Calculated properties

non-crystalline Si₂N₂O carrying NH₂ (1.7 per nm²), OH (3.4 per nm²) and NH (3.4 per nm²), recoil ejection of O from the surface, 17.06 eV primary knock-on atom O, 2.79 Å deeper than the outermost atom, 2 O–Si bonds to the slab, directed along the normal toward vacuum, 1.18 nm² cell, 0 K, one simulation
functional: r2SCAN molecular dynamics
remark: a learned potential made the glass
restoring force on the oxygen atom at t = 43.6 fs: 0.61 eV/Å
restoring force on the oxygen atom at t = 52.6 fs: 0.30 eV/Å

bare α-Al2O3(1-102), recoil ejection of O from the surface, kick along the outward normal to the O atom, which has 4 O-Al bonds to the surface and lies 0.92 Å below the highest atom, 1.22 nm² cell at 0 K, one trajectory after a recoil of 13.66 eV
functional: r2SCAN molecular dynamics
restoring force on the oxygen atom at t = 4.26 fs: 3.75 eV/Å
restoring force on the oxygen atom at t = 8.84 fs: 4.65 eV/Å
restoring force on the oxygen atom at t = 13.08 fs: 4.78 eV/Å
restoring force on the oxygen atom at t = 18.97 fs: 3.80 eV/Å
restoring force on the oxygen atom at t = 26 fs: 2.23 eV/Å
restoring force on the oxygen atom at t = 32.81 fs: 2.12 eV/Å